We ran DFT (PBEsol) on HfTi2V3N6 in C2/m, #12 (under uniaxial strain of -1% in the [001] direction) and found that its DOS within ~0.4 eV of EF is 0.550 states/eV per atom, its strain energy is 1.734 meV per atom and its σ (uniaxial, tension positive) is -5.846 GPa. We ran DFT (r2SCAN) on TiTaWCo9 in P3m1, #156 (under uniaxial strain of -1.2% in the [0001] direction) and found that its DOS within ~0.4 eV of EF is 0.824 states/eV per atom, its strain energy is 2.582 meV per atom and its σ (uniaxial, tension positive) is -5.836 GPa. We ran rVV10 on Cd3Sn2MgSe6 in P4mm, #99 (remark: doubtful: the average over energy may be far from the value at the Fermi level itself, and can even change the other way) and found that its DOS within ~0.4 eV of EF is 0.216 states/eV per atom. When TiW2NbO8 in P2/m, #10 (ε_biax = +3% in the (010) plane) is calculated with DFT (PBE), the DOS within ~0.4 eV of EF is 0.460 states/eV per atom. When Zr3AlC2 MAX phase in P63/mmc is calculated with DFT (PBE), the DOS within ~0.4 eV of EF is 0.298 states/eV per atom. When TaSnPt2Te8 in P2/m, #10 is calculated with rev-vdW-DF2, the DOS within ~0.4 eV of EF is 0.574 states/eV per atom. When MgCd2Mn3Te6 in P4/mmm is calculated with DFT (PBEsol), the DOS within ~0.4 eV of EF is 0.369 states/eV per atom, the spin polarisation in the vicinity of the Fermi level is -1.82 % and the maximum local spin moment is 4.115 μB. We ran DFT (PBE) on CoAg in Pmma, #51 and found that its DOS within ~0.4 eV of EF is 1.082 states/eV per atom, its spin polarisation in the vicinity of the Fermi level is -72.18 %, its maximum local spin moment is 1.797 μB and its energy relative to the ordered P-6m2 structure is -13.94 meV per atom. We ran DFT (PBE) on Nb3MoCo8 in P-4m2 (at 3 GPa) and found that its DOS within ~0.4 eV of EF is 1.600 states/eV per atom, its spin polarisation in the vicinity of the Fermi level is -7.85 % and its maximum local spin moment is 0.384 μB. When CoMnSb in I-4m2, #119 is calculated with DFT (PBEsol) (remark: not the ground state), the DOS within ~0.4 eV of EF is 0.864 states/eV per atom and the maximum local spin moment is 3.280 μB. We ran DFT (PBEsol) on Si3C2Ge in P3m1, #156 and found that its DOS within ~0.4 eV of EF is 0.141 states/eV per atom. When HfZrMoN3 in P3m1, #156 is calculated with DFT (r2SCAN), the DOS within ~0.4 eV of EF is 0.482 states/eV per atom.